VRbO₃ (space group Pbcm), hole-type charge carriers; r2SCAN + spin-orbit coupling (remark: The holes are so heavy that they may hop rather than move in bands, which the calculation assumes); 300 K Seebeck coefficient when doped to 1e+18 carriers per cubic centimeter: 791 μV K⁻¹; 300 K Seebeck coefficient when doped to 1e+19 carriers per cubic centimeter: 592 μV K⁻¹; 300 K Seebeck coefficient when doped to 1e+20 carriers per cubic centimeter: 394 μV K⁻¹; 300 K Seebeck coefficient when doped to 1e+21 carriers per cubic centimeter: 202 μV K⁻¹
Ta₂La₃N₅Se₂ (space group I4/mmm), hole-type charge carriers; HSE06 + spin-orbit coupling; 300 K Seebeck coefficient when doped to 1e+18 carriers per cubic centimeter: 434 μV K⁻¹; 300 K Seebeck coefficient when doped to 1e+19 carriers per cubic centimeter: 246 μV K⁻¹; 300 K Seebeck coefficient when doped to 1e+20 carriers per cubic centimeter: 103 μV K⁻¹; 300 K Seebeck coefficient when doped to 1e+21 carriers per cubic centimeter: 30 μV K⁻¹
B20 GaPd, negative charge carriers (e⁻); r2SCAN + spin-orbit coupling (remark: The undoped crystal's own electrons and holes change the coefficient by 10 μV/K or more up to 10²¹ per cm³ at 300 K, up to 10²¹ at 600 K and up to 10²¹ at 900 K, and the second set's often at heavier doping and lower temperature too. Those values, of which some even have their sign reversed, hang on the overlap, and on giving electrons and holes the same relaxation time. HSE06 gives these bands no gap); 300 K Seebeck coefficient when doped to 1e+18 carriers per cubic centimeter: 8 μV K⁻¹; 300 K Seebeck coefficient when doped to 1e+19 carriers per cubic centimeter: 8 μV K⁻¹; 300 K Seebeck coefficient when doped to 1e+20 carriers per cubic centimeter: 8 μV K⁻¹; 300 K Seebeck coefficient when doped to 1e+21 carriers per cubic centimeter: 6 μV K⁻¹
Bi₂Ba₃O₆ (space group I4/mmm), hole-type charge carriers; HSE06 + spin-orbit coupling; 300 K Seebeck coefficient when doped to 1e+18 carriers per cubic centimeter: 433 μV K⁻¹; 300 K Seebeck coefficient when doped to 1e+19 carriers per cubic centimeter: 235 μV K⁻¹; 300 K Seebeck coefficient when doped to 1e+20 carriers per cubic centimeter: 58 μV K⁻¹